Simulation summary

1. monoclinic TlAc2InO6 (P21/c): DFT-r2SCAN NN In–O separation 2.17 angstrom, NN Tl–O separation 2.27 angstrom, NN Ac–O separation 2.48 angstrom
2. Rb3K2TeO6 (C2/m): DFT-r2SCAN NN Te–O separation 1.95 angstrom, NN K–O separation 2.73 angstrom, NN Rb–O separation 2.75 angstrom
3. cubic MoFe5 (F-43m): DFT-r2SCAN Fe–Fe nearest-neighbor distance 2.36 angstrom, NN Mo–Fe separation 2.78 angstrom
4. trigonal Rb14Ba2O9 (P-3): r²SCAN+rVV10 NN Ba–O separation 2.55 angstrom, NN Rb–O separation 2.81 angstrom
5. trigonal TlFeOsO6 (P312): r²SCAN+U NN Os–O separation 1.91 angstrom, NN Fe–O separation 2.00 angstrom, NN Tl–O separation 2.31 angstrom
6. hexagonal Zr6CrBi2 (P-62m): DFT-r2SCAN NN Zr–Cr separation 2.69 angstrom, NN Zr–Bi separation 3.06 angstrom
7. orthorhombic PtCu14Zn (Amm2): DFT-r2SCAN Cu–Cu nearest-neighbor distance 2.51 angstrom, NN Pt–Zn separation 2.54 angstrom
8. trigonal CsNa(NH2)2 (P3221): DFT-r2SCAN NN N–H separation 1.02 angstrom, NN Na–N separation 2.35 angstrom, NN Cs–N separation 3.31 angstrom